(111)-oriented polar orthorhombic Hf$_{0.5}$Zr$_{0.5}$O$_{2}$ (space group Pca2_1) between short-circuited (0001)-oriented ruthenium electrodes, 6 cation planes thick, ordered alloy, hcp Ru strained to fit the film, abrupt single-domain model, polarization counted from cubic fluorite, with Si in place of all the outermost cations at its top interface, polarized away from the top interface by LDA on r2SCAN+rVV10 geometries (remark: not checked against measurements; the film became distorted at an interface) -> out-of-plane E-field in the film (negative if depolarizing) 1.9 MV/cm
(001)-oriented polar orthorhombic Hf$_{0.5}$Zr$_{0.5}$O$_{2}$ (space group Pca2_1) between short-circuited (110)-oriented tungsten electrodes, 8 cation planes thick, ordered alloy, bcc W strained to fit the film, abrupt single-domain model, polarization counted from cubic fluorite, with 1/6 O removed for each outermost cation at its top interface, polarized toward the top interface by r2SCAN+rVV10 (remark: not checked against measurements) -> out-of-plane E-field in the film (negative if depolarizing) 0.8 MV/cm